First-principles data

compound  symmetry  case  functional  remark  result
BiCaBaSbO6  R3  -  r2SCAN  -  maximum zone-centre vibrational frequency of the computational cell 670.3 cm^-1; energy relative to the composition-weighted average of Ca2BiSbO6 and Ba2BiSbO6 in their R-3 forms 25.35 meV atom⁻¹
Zr2CSi  P6_3/mmc  -  HSE12  -  density of electronic states g(E) within roughly 0.2 eV on either side of the Fermi level 0.253 states/eV per atom
MgRb2I3Cl  Immm  -  LDA  -  enthalpy of formation -1.9 eV per atom
Ga3InAs2Sb2  Amm2  at 8 GPa  PBEsol+D3  -  atomic volume 24 Å³ per atom
Cd2AgCuBa2S5  Cm  -  HSE06  -  unit-cell edge length a 14.56 Å; unit-cell edge length b 4.182 Å; unit-cell edge length c 9.595 Å; volumetric mass density 5.207 g/cm^3; average nearest-neighbor distance 2.595 Å; ∠(a, c) of the conventional cell 114.8 deg
Pb2SiGe3  P3m1  -  PET-OMat-S (machine-learned potential)  -  elastic constant C44 21.49 GPa; Poisson's ratio (Voigt–Reuss–Hill average) 0.281; vL (polycrystal) 3.428 km s⁻¹; vt (polycrystal) 1.892 km s⁻¹; Debye temperature derived from elastic moduli 203.3 K
Ga2Cu2Te3S  C2  -  HSE12s  -  vL (polycrystal) 4.098 km s⁻¹; vt (polycrystal) 2.266 km s⁻¹; Debye temperature derived from elastic moduli 255.8 K
InB3P2Sb2  P-4m2  -  r2SCAN  -  atomic volume 18 Å³ per atom
InGeSbSe4  R3m  +6.75% shear strain between [11-20] and [0001]  rVV10  without LO-TO splitting  highest phonon wavenumber at q = 0 (without LO–TO splitting) 200 cm^-1
Sc2Co3Ga  R-3m  +1% uniaxial strain along [1-100]  PBEsol  -  theoretical bandgap energy 0.0 eV
MoTa4  R-3m  +0.75% [11-20] uniaxial strain  HSE06  -  atomic volume 18 Å³ per atom
InAlRbCsO4  P2/m  -  SevenNet-0 (machine-learned potential)  -  enthalpy of formation -1.7 eV per atom
disilicon dinitride oxide  Cmc2_1  -0.8% (100) biaxial strain  PET-MAD-S 1.6 (machine-learned potential)  -  isotropic average of the lattice thermal conductivity tensor at 300 K 82.02 W/m-K; mean phonon thermal conductivity κph at 300 K, excluding phonon-isotope scattering 83.38 W/m-K
TlMgO6Br  P312  -  MACE-MPA-0 (machine-learned potential)  -  elastic constant C44 33.39 GPa; Poisson's ratio (Voigt–Reuss–Hill average) 0.332; vL (polycrystal) 5.171 km s⁻¹; vt (polycrystal) 2.593 km s⁻¹; Debye temperature derived from elastic moduli 376.3 K
LaBiAl2O6  Imm2  +1.5% uniaxial strain along [100]  AM05  -  theoretical smallest direct gap 3.598 eV
Zn2Be2TeSe3  C2  -  r2SCAN  -  theoretical bandgap energy 2.5 eV